| Formula | Symmetry | Case | Functional | Result |
|---|---|---|---|---|
| In2GaSe3 | P-3m1, no. 164 | - | PET-OMAD-S (machine-learned potential) | cell volume per atom 23.3 Å3/atom |
| CuO | P42/mmc, no. 131 | +1% uniaxial strain along [110] | PBE | lowest ω_opt(Γ) (< 0 if imaginary) 172.2 cm^-1 |
| ordered InTe0.5Se0.5 | Cm, no. 8 | -0.8% uniaxial strain along [100] | HSE06@PBE | theoretical E_g^dir 0.762 eV |
| Fe2HgP2O8 | Fddd, no. 70 | - | r2SCAN | magnetic moment per atom 0.00 μB/atom |
| ordered Cd0.2Zn0.8S0.8Te0.1Se0.1 | Pm, no. 6 | - | PET-OMat-S (machine-learned potential) | cell volume per atom 22.6 Å3/atom |
| GeHf5N8 | R-3m, no. 166 | - | PET-OMat-S (machine-learned potential) | Voigt–Reuss–Hill shear modulus 70.21 GPa; aggregate Young's modulus Y (VRH) 188.9 GPa; C11 349.3 GPa; C12 155.7 GPa; C13 128.1 GPa; C33 313.3 GPa |
| Fe2CoPtNi8 | Amm2, no. 38 | - | PET-OMat-S (machine-learned potential) | lowest ω_opt(Γ) (< 0 if imaginary) 86.49 cm^-1 |
| In4GaYN6 | Cm | - | LDA | electron band mass 0.11 m_0 |
| ordered Ga0.5In1.5O3 | Pm, no. 6 | +1% uniaxial strain along [100] | PBEsol | cell parameter a 5.972 Å; lattice parameter b 3.383 Å; c-axis lattice parameter 6.506 Å; ρ 6.770 g/cm^3; average nearest-neighbour interatomic distance 2.034 Å; minimum first-shell coordination distance d_min of O 1.859 Å |
| VN | P-6m2, no. 187 | on the lattice of NbN | revPBE | average band velocity magnitude at E_F 1.910 10⁵ m/s |
| cubic perovskite BaRuO3 | Pm-3m, no. 221 | - | PBEsol | C44 93.27 GPa; maximum local spin moment 1.083 Bohr magnetons; Poisson's ratio (Voigt–Reuss–Hill average) 0.274; longitudinal wave velocity of the polycrystalline aggregate 6.260 km/s; speed of sound (shear waves, polycrystal) 3.491 km/s; Debye temperature from elastic wave velocities 495.9 K |
| GeY2Te4 | I-4m2 | - | r2SCAN | ρ 5.547 g/cm^3; average nearest-neighbour interatomic distance 3.040 Å; cell parameter a 6.131 Å; c-axis lattice parameter 12.12 Å; mean distance d_avg of the 6 nearest atoms from the Y site 3.063 Å |